Simulation summary

| Crystal | Case | Method | Remark | Activation barrier from the separately adsorbed reactants [eV] |
|---|---|---|---|---|
| reaction Rh(MeCp)(chd)* + O* → Rh(chd)* + cyclo[C(CH3)(O)CHCHCHCH]* on Rh(211) precovered with 7.9 O per nm² | 1.78 nm² cell, chd: 1,3-cyclohexadiene | rev-vdW-DF2 | this method missed its lab check on clean surfaces' barriers; the layer rearranges into a higher form than its reference, and a lower one may exist; an adsorbate's ring lies on the surface, and has nearly left its metal; the barrier may be too high, as the path starts above the reactants' lowest state; the barrier may be too low, as DFT didn't follow the whole path; DFT didn't follow the whole path | 2.22 |